Simulation summary

crystal & symmetry & system & method & remark & result & lab value \\
\hline
cubic Mg7ZnSn4 & P-43m & - & DFT-HSE06 & - & formation enthalpy -0.19 eV atom⁻¹ & - \\
orthorhombic SrPb4S5 & Immm & - & GW (G0W0@HSE06) & - & calculated band gap 1.57 eV & - \\
rhombohedral Ca2Rh3Ni & R-3m & +2% [1-100] uniaxial strain, lateral dimensions fixed & DFT-r2SCAN & without LO-TO splitting & highest Γ-point phonon frequency 244 cm⁻¹ & - \\
Ba5Sb2OTe & P4/mmm & - & DFT-HSE06 & - & calculated minimum direct band gap 1.097 eV & - \\
monoclinic YCuTeS & Cm & - & DFT-HSE06 & - & calculated band gap 1.57 eV & - \\
MgCdSn2P4 & I-4 & - & HISS & - & K0 70 GPa & - \\
tetragonal Ag2ZnGeTe4 & I-4 & - & PET-OMat-S (machine-learned potential) & - & lowest optical phonon frequency at Γ (imaginary shown as negative) 27.18 cm⁻¹ & - \\
Ca2AuN & R3m & - & DFT-PBEsol & - & calculated minimum direct band gap 0.707 eV & - \\
rhombohedral Nb2PdC & R-3m & - & SevenNet-0 (machine-learned potential) & - & lowest optical phonon frequency at Γ (imaginary shown as negative) 92.97 cm⁻¹ & - \\
tetragonal CrO & P4_2/mmc & - & LDA+U & not the ground state & DOS within ~0.2 eV of EF 0.156 states/eV per atom; average band velocity magnitude at EF 3.054 10⁵ m/s; spin polarization near EF 57.81 %; largest local spin magnetic moment μ_spin 3.167 μ_B & - \\
tetragonal ScAl2N3 & I-4m2 & 5 GPa & DFT-r2SCAN & - & unit-cell parameter a 3.174 Å; unit cell dimension c 13.59 Å; density 3.420 g/cm³; mean nearest-neighbour distance 1.925 Å; minimum distance from Sc to its nearest neighbors 2.059 Å; longest Sc–X distance (X = first-shell neighbor) 2.059 Å & - \\
AlB2-type ZrB2 & - & -2.4% uniaxial deformation along [1-100] & DFT-r2SCAN & - & unit-cell parameter a 3.111 Å; unit cell dimension c 3.576 Å; density 6.177 g/cm³; mean nearest-neighbour distance 2.030 Å; minimum distance from Zr to its nearest neighbors 2.527 Å; longest Zr–X distance (X = first-shell neighbor) 2.550 Å & unstrained ZrB2 (AlB2 type, P6/mmm): density = 6.09 g/cm³ (X-ray density); unstrained ZrB2 (C32, P6/mmm): a = 3.169, c = 3.532 Å \\